Crystal & Space group & Case & Method & Remark & Result & expt. \\
\hline
MgGaAlSe3Te & P1 & - & PBEsol & - & lowest zone-center optical phonon frequency (negative if imaginary) 67.18 cm⁻¹; average electronic part of the relative permittivity 6.780; static refractive index n(0) averaged over directions 2.604 & - \\
V2RhPt & P4/mmm & - & HSE06 & - & lowest zone-center optical phonon frequency (negative if imaginary) 91.87 cm⁻¹ & - \\
TiSiO4 & Pmmm & -2% (001) biaxial strain & PBEsol & - & lowest zone-center optical phonon frequency (negative if imaginary) 68.08 cm⁻¹ & - \\
WIr3Co2 & C2/m & - & MACE-MPA-0 (machine-learned potential) & - & lowest zone-center optical phonon frequency (negative if imaginary) 73.04 cm⁻¹ & - \\
MnNi2Al3 & P4/mmm & - & PBEsol & not the ground state & lowest zone-center optical phonon frequency (negative if imaginary) 145.6 cm⁻¹ & - \\
RbCO & I4/mmm & - & MACE-MPA-0 (machine-learned potential) & - & lowest zone-center optical phonon frequency (negative if imaginary) -183.6 cm⁻¹ & - \\
Pd5Zn & C2/m & - & PET-OMat-S (machine-learned potential) & - & lowest zone-center optical phonon frequency (negative if imaginary) 82.28 cm⁻¹ & - \\
BaTiSe3 & Pm-3m & - & MACE-MPA-0 (machine-learned potential) & - & lowest zone-center optical phonon frequency (negative if imaginary) -119.8 cm⁻¹ & - \\
V2NbB4 & Immm & - & PET-OMat-S (machine-learned potential) & - & lowest zone-center optical phonon frequency (negative if imaginary) 223.3 cm⁻¹ & - \\
Ga4NbO8 & C2/m & - & SevenNet-0 (machine-learned potential) & - & lowest zone-center optical phonon frequency (negative if imaginary) 87.04 cm⁻¹ & - \\
C16H8N2 & P-1 & P = 3 GPa & PET-OMat-S+D3(BJ) (machine-learned potential) & - & lowest zone-center optical phonon frequency (negative if imaginary) 87.92 cm⁻¹ & - \\
ZnSiN2 & R3m & on the lattice of ZnGeN2 & PBEsol & - & lowest zone-center optical phonon frequency (negative if imaginary) 169.0 cm⁻¹ & - \\
PbCdSn2Te4 & Imma & - & PET-OMat-S (machine-learned potential) & - & lowest zone-center optical phonon frequency (negative if imaginary) 13.40 cm⁻¹ & - \\
CrFe2Pt & I-4m2 & - & PBEsol & doubtful & lowest zone-center optical phonon frequency (negative if imaginary) 153.2 cm⁻¹ & - \\
Ca3ZnO4 & Amm2 & - & PBEsol & - & lowest zone-center optical phonon frequency (negative if imaginary) 57.82 cm⁻¹; threshold energy for strong absorption (10 per micrometer) 3.522 eV; reflectance R at λ = 589 nm 11.64 %; RI at 589 nm 2.036; absorption index k at 589 nm 0.000; RI at 193 nm 2.152 & - \\
FePtPd14 & Amm2 & - & EAM (force field) & - & lowest zone-center optical phonon frequency (negative if imaginary) 60.98 cm⁻¹ & - \\
C2Cl16Si6 & P-1 & P = 4.5 GPa & rVV10 & - & lowest zone-center optical phonon frequency (negative if imaginary) 40.08 cm⁻¹ & - \\
HfAu4 & I4/m & - & HSE06 & - & lowest zone-center optical phonon frequency (negative if imaginary) 75.75 cm⁻¹ & - \\
InF3 & R-3c & - & PBEsol & - & lowest zone-center optical phonon frequency (negative if imaginary) 109.8 cm⁻¹; average electronic part of the relative permittivity 2.344; static refractive index n(0) averaged over directions 1.531; double refraction (ne − no) 0.017 & refractive index 1.453 (at 589 nm, only one index listed) \\
HgPbZn8Se6Te4 & C2 & - & PET-OMat-S (machine-learned potential) & - & lowest zone-center optical phonon frequency (negative if imaginary) 17.74 cm⁻¹ & - \\
LaIr2Al2 & I4/mmm & - & PBEsol & - & lowest zone-center optical phonon frequency (negative if imaginary) 96.66 cm⁻¹ & - \\
PtZn2Al & P63/mmc & - & PET-OMat-S (machine-learned potential) & - & lowest zone-center optical phonon frequency (negative if imaginary) 48.71 cm⁻¹ & - \\
Pb2SbTaO6 & R-3 & P = 6 GPa & r2SCAN & - & lowest zone-center optical phonon frequency (negative if imaginary) -121.8 cm⁻¹ & - \\
C10F4N4S4 & P2_1/c & - & r2SCAN+D3(BJ) & - & lowest zone-center optical phonon frequency (negative if imaginary) 14.02 cm⁻¹ & - \\
Cu3Rh2PtNi2 & Cm & - & PET-OMat-S (machine-learned potential) & - & lowest zone-center optical phonon frequency (negative if imaginary) 65.98 cm⁻¹ & - \\
Sc4Pd5In & P4/mmm & - & SevenNet-l3i5 (machine-learned potential) & - & lowest zone-center optical phonon frequency (negative if imaginary) 32.11 cm⁻¹ & - \\
SrLa2Te2F4 & I4/mmm & - & r2SCAN & - & lowest zone-center optical phonon frequency (negative if imaginary) 62.64 cm⁻¹ & - \\
HfZr2Ru4Ge4 & Immm & - & PBEsol & - & lowest zone-center optical phonon frequency (negative if imaginary) 60.60 cm⁻¹ & - \\
Cu2CdPbTe4 & I-42m & - & PET-OMat-S (machine-learned potential) & - & lowest zone-center optical phonon frequency (negative if imaginary) 40.14 cm⁻¹ & - \\
NiPd2Fe & P4/mmm & - & EAM (force field) & - & lowest zone-center optical phonon frequency (negative if imaginary) 134.9 cm⁻¹ & - \\
Ga5N2As2Sb & Cm & - & PET-MAD-S 1.6 (machine-learned potential) & - & lowest zone-center optical phonon frequency (negative if imaginary) 61.01 cm⁻¹ & - \\
MgBeHg2Te4 & P3m1 & - & r2SCAN & - & lowest zone-center optical phonon frequency (negative if imaginary) 16.61 cm⁻¹ & - \\